DFT results

LAK on r2SCAN geometries gives a Zn atom (bonded to 4 O; 3.69 Å from the defect) at an O vacancy (charge +2; the missing O was bonded to 2 In and 1 Ga; nearest metals In at 2.1 Å, In at 2.5 Å, Ga at 2.6 Å, Ga at 3.2 Å and Zn at 3.6 Å) in amorphous InGaZnO4 of low density (5.53 g/cm³) (remark: such values missed their lab check; a learned potential made the glass; includes a lasting rearrangement of the glass) an electric quadrupole interaction constant C_Q(⁶⁷Zn) of 28.1 MHz.